DFT results

| compound | space group | system | method | remark | result |
|---|---|---|---|---|---|
| TiTa<sub>2</sub>VC<sub>3</sub> | R3m | - | r2SCAN | - | DOS within ~0.4 eV of E<sub>F</sub> 0.528 states/eV per atom |
| Sb<sub>8</sub>Te<sub>3</sub> | R-3m | - | HSE06+D3(BJ) | - | DOS within ~0.4 eV of E<sub>F</sub> 0.151 states/eV per atom |
| Zr<sub>3</sub>GeSi | C2/m | neutral Zr vacancy (next to 2 Ge and 2 Si), 30-site supercell | SOGGA11 | - | DOS within ~0.4 eV of E<sub>F</sub> 0.694 states/eV per atom |
| CuMnO<sub>2</sub>F<sub>2</sub> | Cmmm | - | BEEF-vdW | - | DOS within ~0.4 eV of E<sub>F</sub> 0.537 states/eV per atom; spin polarisation of the electronic states near the Fermi level 40.01 %; highest spin magnetic moment among all atomic sites 3.085 μB |
| Nb11Mo | Cmmm | - | r2SCAN+D3(BJ)-ATM | - | DOS within ~0.4 eV of E<sub>F</sub> 1.280 states/eV per atom |
| L11 PtCu | - | Al on the Cu site, 1 of 16 replaced | PBEsol | - | DOS within ~0.4 eV of E<sub>F</sub> 0.498 states/eV per atom |
| Nb<sub>5</sub>Fe<sub>4</sub>Si<sub>4</sub> | I4/m | neutral Si vacancy, 26-site supercell | r2SCAN+rVV10 | - | DOS within ~0.4 eV of E<sub>F</sub> 0.576 states/eV per atom; spin polarisation of the electronic states near the Fermi level -2.53 %; M<sub>tot</sub> per cell 18.48 μB; highest spin magnetic moment among all atomic sites 2.641 μB |
| HfZr<sub>5</sub>Cu<sub>10</sub> | I4/mmm | - | SOGGA | - | DOS within ~0.4 eV of E<sub>F</sub> 0.636 states/eV per atom |
| MoAl | Fd-3m | - | r2SCAN+SOC | doubtful: the average over energy may be far from the value at the Fermi level itself, and can even change the other way | DOS within ~0.4 eV of E<sub>F</sub> 0.324 states/eV per atom |
| Y<sub>4</sub>Ag<sub>3</sub>Ga | R-3m | - | LDA | - | DOS within ~0.4 eV of E<sub>F</sub> 0.875 states/eV per atom |
| Hf<sub>2</sub>ZrTaS<sub>8</sub> | P2/m | Nb on the Hf site (site 1 of 2), 1 of 4 replaced | r2SCAN+D3(BJ) | - | DOS within ~0.4 eV of E<sub>F</sub> 0.363 states/eV per atom |
| SrIr<sub>6</sub>SiAs<sub>3</sub> | P-6m2 | neutral Ir vacancy (10-fold site), 33-site supercell | PBEsol | - | DOS within ~0.4 eV of E<sub>F</sub> 0.399 states/eV per atom |
| C15 TiCo<sub>2</sub> | Fd-3m | - | r2SCAN+rVV10 | - | DOS within ~0.4 eV of E<sub>F</sub> 1.309 states/eV per atom |
| TiTa<sub>4</sub>NbC<sub>6</sub> | Pmm2 | Hf on the Ti site, 1 of 4 replaced | vdW-DF-cx | - | DOS within ~0.4 eV of E<sub>F</sub> 0.319 states/eV per atom |
| Ba<sub>5</sub>Ga<sub>5</sub>Sn | P-6m2 | Hg on the Ga site (3-fold site), 1 of 20 replaced | rev-vdW-DF2 | - | DOS within ~0.4 eV of E<sub>F</sub> 0.418 states/eV per atom |
| Ag<sub>4</sub>SnBi | F-43m | neutral H interstitial, 24-site supercell | mBEEF | - | DOS within ~0.4 eV of E<sub>F</sub> 0.311 states/eV per atom |